Calculated properties

formula	symmetry	case	functional	remark	result	expt.
Be₆BCl₃F₁₂	R3m	gap: G0W0	G0W0 from r2SCAN	-	calculated least direct gap by G0W0, before the exciton 9.44 eV	-
Sc₂LaBa₂O₆	I4/mmm	-	r2SCAN meta-GGA	the magnetic order is undecided	magnetic moment 0.06 μB per atom	-
MoBi₂O₅Cl₂	P2/c	-	r2SCAN+rVV10	-	density 6.64 g/cm³; energy above competing phases 65 meV/atom; cohesive energy 4.47 eV/atom	-
Ni3B	Pnma	-	r2SCAN meta-GGA	-	shear modulus 90 GPa; Young's modulus 241 GPa	-
Cu₂SrGeS₄(001)	I4̄2m	-	r2SCAN+rVV10	-	surface energy 0.47 J/m²	-
Cu₁₃La₂Ba₂(0001)	R3̄m	slab: large	r2SCAN meta-GGA	-	adsorption energy of H by r2SCAN -0.51 eV; adsorption energy of CH3 by r2SCAN 0.20 eV; adsorption energy of H less that of CH3 by r2SCAN -0.72 eV	-
Y2IrO6	P21/c	-	r2SCAN meta-GGA	-	magnetic moment 0.00 μB per atom	-
B₅As₃S₃(010)	Pna2₁	-	r2SCAN+rVV10	-	surface energy 0.95 J/m²	-
zincblende manganese sulfide	-	-	r2SCAN meta-GGA	-	largest atomic moment 4.12 μB; magnetisation 0.00 T; lead of parallel spins over the best other order -195 meV per magnetic atom	ordered moment = 5 μB (β, zinc blende, for Mn)
Ru₃Ni₂La	P6/mmm	-	r2SCAN meta-GGA	-	bulk modulus 182 GPa	-
SnIn₄Pt₆Nb₂Hf₄Sb	C2	-	r2SCAN meta-GGA	-	volume 21.0 Å³ per atom	-
V₁₂Ag₁₂BrF₇₁	Pm	-	HSE06 hybrid DFT	-	calculated band gap with spin-orbit coupling 1.61 eV	-